With r2SCAN+rVV10, we obtain for rhombohedral Au3OI (R3m) a magnetic moment of 0.00 Bohr magnetons per atom. When ZnSiAs2 (I-42d) is measured, the smallest direct gap is 2.13 eV (chalcopyrite, 300 K, A transition, pseudodirect material). With G₀W₀@r2SCAN, we obtain for chalcopyrite zinc silicon arsenide a min. Eg^dir (G0W0, r2SCAN start) of 1.93 eV and a direct QP gap minus fundamental QP gap (G_0W_0 from r2SCAN) of 0.00 eV. Calculations on trigonal Pt6BaB4 (P-3m1) with r²SCAN yield a formation energy of -0.50 eV per atom. With r²SCAN, we obtain for orthorhombic Mo2WMg2O8 (Cmc21) a magnetic moment of 0.00 Bohr magnetons per atom. With r²SCAN, we obtain for rhombohedral rubidium hexafluorobromate (RbBrF6) (R-3m) a magnetic moment of 0.00 Bohr magnetons per atom. Calculations on cubic ReNb2Ti (Fm-3m) with r²SCAN yield a V/N of 16.6 Å^3/atom. Calculations on orthorhombic perovskite cesium lead chloride with r2SCAN+rVV10 yield a magnetic moment of 0.00 Bohr magnetons per atom. With r2SCAN+rVV10, we obtain for rhombohedral sodium tin bromide (NaSnBr3) (R3c) a V/N of 32.4 Å^3/atom. With PET-MAD, harmonic (on a structure that the potential relaxed and DFT didn't), we obtain for AuICl2 (R3m) a lowest zone-center optical phonon frequency (MLIP, imaginary shown as negative) of 14 cm⁻¹, a highest zone-centre mode wavenumber from an ML force field neglecting LO/TO splitting of 335 cm⁻¹, a lowest vibrational wavenumber among modes that double the unit cell (machine-learned force field, negative when imaginary) of -4 cm⁻¹ and a MLIP maximum phonon frequency of 335 cm⁻¹. With r²SCAN, we obtain for hexagonal scandium monotelluride (ScTe) (P63/mmc) a phonon-limited resistivity at 300 K along the most conductive direction (r2SCAN) of 68.46 μΩ·cm. As measured, CdBr2 (R-3m) has a static permittivity of 8.6 (C19). With r2SCAN+D4, we obtain for CdCl2-type cadmium bromide a static dielectric constant κ of 7.4. Calculations on rhombohedral W2SnSr4O12 (R-3) with DD-r2SCANH with spin-orbit coupling yield an excess of the smallest direct bandgap over the fundamental bandgap at the DD-r2SCANH level of 0.05 eV. Calculations on PtHfO4 (Cmmm) with G₀W₀@r2SCAN yield a min. Eg^dir (G0W0, r2SCAN start) of 2.34 eV and a direct QP gap minus fundamental QP gap (G_0W_0 from r2SCAN) of 0.00 eV. With r2SCAN+rVV10, averaged at 300 K, we obtain for tetragonal silicon disulfide (SiS2) (P42/nmc) an average hole effective mass of 0.97 m0. With PBEsol, we obtain for Ba2ZnBi2 (Ibam) a formation energy of -0.78 eV per atom. Calculations on tetragonal Pt5Zr2Sc2Li2 (I4/mmm) with r²SCAN yield a solar absorption efficiency of a flat surface of 42 %, a localised surface plasmon Q factor (−ε1/ε2) for 633 nm light of 0.47, a 633 nm reflectivity of 53 %, a luminous transmittance in daylight (10 nm film) of 46 %, a reflectance difference between polarizations at 633 nm of 9 points and an ωp,mid/ωp,max (principal values) of 1. With HSE06, we obtain for orthorhombic CaSrSi (Pnma) a calculated minimum direct band gap of 0.86 eV, a crystal density of 2.55 g/cm3 and an energy relative to the most stable decomposition products of 57 meV per atom. Calculations on tetragonal CdCs2Cl2F2 (I4/mmm) with r2SCAN+rVV10 yield a V/N of 25.6 Å^3/atom. Calculations on hexagonal Zr3N (P63/mmc) with PET-OMAD yield a MLIP-predicted thermal pressure coefficient αK_T at 300 K of 2.55 MPa/K. Calculations on Na2Sr3O4 (R-3m) with HSE06 yield a calculated bandgap of 4.72 eV. With an independent-particle absorption spectrum (r2SCAN+rVV10, shifted to HSE06's gap), we obtain for trigonal indium monotelluride (InTe) (P-3m1) a 589 nm birefringence of 0.510, a refractive index at 589 nm of 3.74 and a calculated energy of the absorption threshold above the fundamental gap of 0.26 eV. Calculations on tetragonal PbPd2La2 (P4/mbm) with linear response in r2SCAN yield an electron-phonon interaction constant λ of 0.45. With phonons alone in PBEsol, at 300 K, we obtain for tetragonal Be2KSb2 (I4/mmm) an electron mean free path at 300 K of 8.1 nm. Calculations on tetragonal ReTi2C (I4mm) with r²SCAN yield a magnetic moment of 0.00 Bohr magnetons per atom.